the reaction Co(EtCp)2(g) + Al(C2H5)3(g) → CoAl(s) + 2 cyclo[C(CHCH3)CHCHCHCH](g) + 2 C2H4(g) + C2H6(g) + 3/2 H2(g) was studied in optB88-vdW//rev-vdW-DF2 (remark: this method missed its lab check, putting depositions too far uphill), where its electronic contribution to the reaction energy equals 1.86 eV, its reaction Gibbs energy at 200 °C with all gaseous species at partial pressures of 1 bar equals -1.51 eV, its reaction Gibbs energy at 300 °C with all gaseous species at partial pressures of 1 bar equals -2.11 eV and its reaction Gibbs energy at 400 °C with all gaseous species at partial pressures of 1 bar equals -2.71 eV.

Within optB88-vdW//rev-vdW-DF2, the reaction Cu(P(CH3)3)(acac)(g) + 3 Al(C2H5)3(g) → CuAl2(s) + Al(C2H5)2(acac)(g) + P(CH3)3(g) + 7 C2H4(g) + 7/2 H2(g) (acac: acetylacetonate) (remark: this method missed its lab check, putting depositions too far uphill) is found to have an electronic contribution to the reaction energy of 3.47 eV, a reaction Gibbs energy at 200 °C with all gaseous species at partial pressures of 1 bar of -2.55 eV, a reaction Gibbs energy at 300 °C with all gaseous species at partial pressures of 1 bar of -3.60 eV and a reaction Gibbs energy at 400 °C with all gaseous species at partial pressures of 1 bar of -4.63 eV.

the reaction Ni(tmeda)Cl2(g) + 3 SiH2Cl2(g) → NiSi2(s) + tmeda(g) + SiCl2(g) + 6 HCl(g) (tmeda: tetramethylethylenediamine) was studied in rev-vdW-DF2 (remark: this method missed its lab check, putting depositions too far uphill), where its electronic contribution to the reaction energy equals 3.78 eV, its reaction Gibbs energy at 200 °C with all gaseous species at partial pressures of 1 bar equals 0.89 eV, its reaction Gibbs energy at 300 °C with all gaseous species at partial pressures of 1 bar equals 0.34 eV and its reaction Gibbs energy at 400 °C with all gaseous species at partial pressures of 1 bar equals -0.22 eV.

Within RPBE//rev-vdW-DF2, the reaction 7 Al(CH3CH(CH2)CH3)3(g) + Ti(CH3)2Cp2(g) → Al3Ti(s) + 2 Al(CH3CH(CH2)CH3)2(CH3)(g) + 2 AlCp(g) + 17 CH3C(CH2)CH3(g) + 17/2 H2(g) (remark: this method missed its lab check, putting depositions too far uphill) is found to have an electronic contribution to the reaction energy of 8.74 eV, a reaction Gibbs energy at 200 °C with all gaseous species at partial pressures of 1 bar of -9.28 eV, a reaction Gibbs energy at 300 °C with all gaseous species at partial pressures of 1 bar of -12.49 eV and a reaction Gibbs energy at 400 °C with all gaseous species at partial pressures of 1 bar of -15.71 eV.

the reaction IrCp(CO)2(g) + 2 Al(CH3)3(g) → IrAl(s) + Al(CH3)2Cp(g) + C2H4(g) + 2 CO(g) + 2 CH4(g) was studied in r2SCAN+rVV10//rev-vdW-DF2 (remark: this method missed its lab check, putting depositions too far uphill), where its electronic contribution to the reaction energy equals -1.38 eV, its reaction Gibbs energy at 200 °C with all gaseous species at partial pressures of 1 bar equals -2.96 eV, its reaction Gibbs energy at 300 °C with all gaseous species at partial pressures of 1 bar equals -3.28 eV and its reaction Gibbs energy at 400 °C with all gaseous species at partial pressures of 1 bar equals -3.58 eV.

the reaction IrH(PF3)4(g) + 9/2 H2O2(g) → Ir(s) + 4 POF3(g) + 5 H2O(g) was studied in rev-vdW-DF2 (remark: this method missed its lab check, putting depositions too far uphill), where its electronic contribution to the reaction energy equals -14.86 eV, its reaction Gibbs energy at 200 °C with all gaseous species at partial pressures of 1 bar equals -17.10 eV, its reaction Gibbs energy at 300 °C with all gaseous species at partial pressures of 1 bar equals -17.54 eV and its reaction Gibbs energy at 400 °C with all gaseous species at partial pressures of 1 bar equals -17.97 eV.

Within RPBE//rev-vdW-DF2, the reaction 2 Ni(Me-amd)2(g) + SiH4(g) → Ni2Si(s) + 2 HMe-amd(g) + 2 CH3NCCH2(g) + 2 CH2NH(g) + 2 H2(g) (HMe-amd: N,N'-dimethylacetamidine, Me-amd: N,N'-dimethylacetamidinate) (remark: this method missed its lab check, putting depositions too far uphill) is found to have an electronic contribution to the reaction energy of 0.56 eV, a reaction Gibbs energy at 200 °C with all gaseous species at partial pressures of 1 bar of -3.42 eV, a reaction Gibbs energy at 300 °C with all gaseous species at partial pressures of 1 bar of -4.17 eV and a reaction Gibbs energy at 400 °C with all gaseous species at partial pressures of 1 bar of -4.93 eV.

Within r2SCAN+rVV10//rev-vdW-DF2, the reaction Mo((CH3)3CN)2(N(CH3)2)2(g) + 2 BH3(g) → Mo(s) + 2 BH2N(CH3)2(g) + 8/3 CH3CHCH2(g) + 2 H2(g) + N2(g) (remark: this method missed its lab check, putting depositions too far uphill) is found to have an electronic contribution to the reaction energy of -0.60 eV, a reaction Gibbs energy at 200 °C with all gaseous species at partial pressures of 1 bar of -4.28 eV, a reaction Gibbs energy at 300 °C with all gaseous species at partial pressures of 1 bar of -4.96 eV and a reaction Gibbs energy at 400 °C with all gaseous species at partial pressures of 1 bar of -5.64 eV.